Calculated properties

| crystal | symmetry | case | theory | remark | result | experimental value |
|---|---|---|---|---|---|---|
| Ti3W | Cmcm | (001) surface, 4.4 Å film | DFT (r2SCAN) | - | electron work function 4.0 eV | - |
| Ru3W | I4/mmm | (100) facet, slab thickness = 5.7 Å | DFT (r2SCAN) | - | mean nearest-neighbor separation 2.613 Å; z_max − z_min of the slab's atomic positions 3.723 Å; minimum distance between any two atoms 2.596 Å | - |
| InPd | C2/m | - | DFT-PBEsol | - | theoretical energy gap 0.0 eV | InPd (B2, Pm-3m): band gap 0 eV (a metal, no gap) |
| Pt3Ag2 | I4/mmm | (110) surface, 3.9 Å film | DFT-PBEsol | - | electron work function 5.3 eV | - |
| full-Heusler AlMn2Ti | - | - | vdW-DF-cx | doubtful | net spin moment 0.7 Bohr magnetons per atom | - |
| Y2ScAu2 | P4/mbm | (101) surface, 11.8 Å film | BLYP | doubtful: it includes the strain energy of another functional's geometry | surface energy σ 1.0 J/m2 | - |
| UB2O6 | - | beryllium on the boron site in a sheet, 1 out of 6 | DFT-PBEsol | - | net μ_spin per cell 1 μB; maximum atom-resolved spin moment 0.166 μB | - |
| LiNaSeO4 | I-4 | (100) facet, slab thickness = 13.2 Å | TASK | - | VBM depth below vacuum 7.8 eV | - |